{"compound": "4H-carborundum", "space_group": "P6₃mc", "system": "carbon divacancy (VC–VC), 4H polytype, charge +1, spin 1/2, on the hexagonal site of C and the quasi-cubic site of C, about Cs symmetry, nucleus: Si with 2 C at 2.02 to 2.03 Å and 3 Si at 2.38 to 2.64 Å, 2.62 Å from the atom with the most spin", "method": "HSE06", "remark": "the isotropic part lacks core polarization", "smallest-magnitude principal value of the ²⁹Si hyperfine tensor [MHz]": 84.0, "²⁹Si A-tensor principal component of second-largest magnitude [MHz]": 104, "²⁹Si principal hyperfine coupling constant of largest magnitude [MHz]": 115}
{"compound": "bare (111)-oriented Cu₂O surface", "system": "ordered monolayer of the thiol C10H5F17S (R-SH → RS* + H*, R = 1H,1H,2H,2H-perfluorodecyl, H* on a surface anion), packing density 1.61 molecules/nm², 1 per supercell", "method": "rev-vdW-DF2", "remark": "not checked against measurements; a non-stoichiometric surface may be more stable; includes a rearrangement of the surface", "monolayer formation energy per molecule from the uncoated substrate and the vapor (negative values favorable) [eV]": -2.55, "area-normalised energy of reaction between the uncoated substrate and the vapour (negative when exothermic) [eV/nm²]": -4.1}
{"compound": "methylated amorphous SiO2 (a model of SiOCH), with 2.8 Si-CH3 and 1.4 OH per nm²", "system": "reaction O-H* + SiH3Cl → O-SiH3* + HCl, 1.45 nm² cell", "method": "ωB97M-V//r²SCAN+rVV10", "remark": "not checked against measurements; one patch of a glass that a learned potential made; the slab may have a lower form", "ΔE_r for forming the adsorbed products from the non-interacting reactants [eV]": -0.46, "overall energy change of reaction from isolated reactants to isolated products [eV]": -0.22, "product desorption energy [eV]": 0.23}
{"compound": "CH₂F₂* → CHF₂* + H* on Ir(211)", "method": "optB88-vdW//rev-vdW-DF2", "remark": "the same calculation in rev-vdW-DF2 missed its lab check", "forward barrier E_a,fwd, referenced to the adsorbed reactant [eV]": 0.46, "energy of the activated complex relative to the reactant in the gas phase [eV]": 0.12}
{"compound": "a free-standing (010) film of 6 cation layers cut from polar orthorhombic (Pca21) ZrO2", "system": "polar axis c, with 2 HF taken up on each face per 27 Å² cell", "method": "PBEsol on r²SCAN+rVV10 geometries", "remark": "not checked against measurements; sensitive to the arrangement of H", "vacuum-level difference ΔE_vac between the two sides (absolute value) [eV]": 0.14}
{"compound": "P-doped amorphous SiO2 (PSG) with eight Si atoms for every P atom (simulation cell Si₃₂P₄O₇₄)", "system": "reaction Si-O + H2 → Si-H + H-O of one molecule with one Si-O bond, for one 1.63 Å Si–O bond chosen for its low-energy transition state, attacked Si coordinated by 4 O, leaving O by 2 Si, Si–O–Si angle 132°", "method": "r²SCAN+rVV10", "remark": "not checked against measurements; the glass is a bond-switching model", "E(pre-reaction complex) − E(empty glass) − E(free molecule) [eV]": -0.15}
{"compound": "amorphous HfO₂ with 6.7 OH/nm²", "system": "reaction O-H* + Si(nPr)(OMe)3 → O-Si(nPr)(OMe)2* + MeOH (Si(nPr)(OMe)3 = trimethoxy(propyl)silane), 1.19 nm² of surface per supercell", "method": "optB88-vdW//r²SCAN+rVV10", "remark": "not checked against measurements; one patch of a glass that a learned potential made; other bonds change too", "ΔE_r for forming the adsorbed products from the non-interacting reactants [eV]": -1.63, "overall energy change of reaction from isolated reactants to isolated products [eV]": -0.84, "product desorption energy [eV]": 0.78}
{"compound": "amorphous Al2O3 with 7.2 OH per nm²", "system": "reaction MoO2Br2 → MoO2Br* + Br* at a full inhibitor layer of acetylacetone (enol) (bound by Hacac + OH* → C5H7O2* + H2O; 3.6 per nm²), less one molecule per cell,, 1.11 nm² cell", "method": "rev-vdW-DF2//r²SCAN+rVV10", "remark": "not checked against measurements; a product has no bond to the surface, and might desorb; one patch of a glass that a learned potential made; the slab has a lower form", "ΔE_r for forming the adsorbed products from the non-interacting reactants [eV]": -1.05}
{"compound": "amorphous InGaZnO₄ cooled from the melt at 270 K/ps", "system": "O atom (bonded to 2 In and 2 Zn at 1.98 to 2.42 Å), defect-free, melt-quenched sample 4", "method": "HSE06 on r²SCAN geometries", "remark": "such values missed their lab check; a learned potential made the glass", "electric quadrupole coupling constant C_Q of the O-17 nucleus [MHz]": 4.06}
{"compound": "H-capped silicon (100)-(2×1) surface, one H on each atom of the dimers", "system": "reaction Si-H* + Si3H8 → Si-SiH2(SiH3)* + SiH4, 1.18 nm² of surface per supercell", "method": "optB88-vdW//r²SCAN+rVV10", "remark": "r2SCAN+rVV10 missed its lab check on barriers", "activation energy E_a referenced to the adsorbed state [eV]": 2.30, "ΔE_TS (vs. separated reactants) [eV]": 1.71}
{"compound": "zinc-blende SiGe", "system": "P-vacancy pair (PGe–VSi), an ordered alloy, charge -2, spin 1/2, about Cs symmetry, nucleus: Si with 4 Ge at 2.40 Å, 6.24 Å from the atom with the most spin, mean of 2 alike", "method": "r²SCAN on HSE06 geometries", "N↑ − N↓ in the atom's Voronoi cell [electrons]": 0.009}
{"compound": "aqueous cleavage of the As-O bond of As(OH)2-OAs(OH)2 (a cluster model of the native oxide of a III-V compound of As) by HCl", "system": "microsolvated by 3 additional H2O, c(preassociated etchant) = 1 mol/L, direct path without an adduct", "method": "r²SCAN-D4/SMD//B3LYP-D4", "remark": "this method missed its lab check; the change with temperature is unreliable", "log10 of the pseudo-first-order Eyring rate constant per bond in s⁻¹ at 80 °C and 1 mol/L preassociated etchant": 5.4}
{"compound": "Al", "space_group": "Fm-3m", "system": "free-standing 0.92 nm thick (111) film, 4 atomic layers, 300 K, current along [10-1]", "method": "r2SCAN", "remark": "not checked against measurements", "ballistic electrical conductance per unit width with a rigid -0.2 eV shift of the Fermi level [G₀/nm]": 15.8, "ballistic electrical conductance per unit width with a rigid -0.1 eV shift of the Fermi level [G₀/nm]": 15.8, "ballistic electrical conductance per unit width with a rigid +0.1 eV shift of the Fermi level [G₀/nm]": 16.0, "ballistic electrical conductance per unit width with a rigid +0.2 eV shift of the Fermi level [G₀/nm]": 16.2}
{"compound": "first transition state in the aqueous cleavage of the Si-N bond of Si(NHSiH3)(OSiH3)(OH)-NHSiH3 (a cluster model of silicon oxynitride) by OH⁻", "system": "3 further explicit waters, etchant at 1 mol/L, associative path; at this point: Si-O forms", "method": "B3LYP-D4/C-PCM", "Si–N distance to the leaving group [angstrom]": 1.715, "magnitude of the unstable-mode frequency [cm^-1]": 135, "incipient Si–O bond length [angstrom]": 2.629, "angle of the bond being formed to the leaving-group bond [°]": 80}
{"compound": "gas-phase reaction Mo(CO)5(N2) → Mo(CO)4(N2) + CO", "method": "r²SCAN-D4//PBE0-D3(BJ)", "remark": "this method missed its lab check", "bond dissociation enthalpy (BDE) at 298 K [kJ/mol]": 166.0}
{"compound": "amorphous indium gallium zinc oxide with an atomic ratio of In:Ga:Zn = 1:1:2", "system": "Zn atom (neighbours O at 1.89, 1.90 and 2.06 Å; H at 1.71 Å; nearest metal Zn at 3.08 Å; 1.71 Å from the defect) at an O vacancy holding one H (charge +1; as H on metal; the missing O was bonded to 2 In and 2 Zn; nearest metals Zn at 1.8 Å, In at 2.1 Å, In at 2.3 Å, Zn at 2.5 Å and In at 3.1 Å)", "method": "LAK on r²SCAN geometries", "remark": "such values missed their lab check; a learned potential made the glass; the sign means little, as η is near 1", "⁶⁷Zn NMR quadrupolar coupling parameter C_Q [MHz]": 23.8, "quadrupolar asymmetry parameter η_Q": 0.90}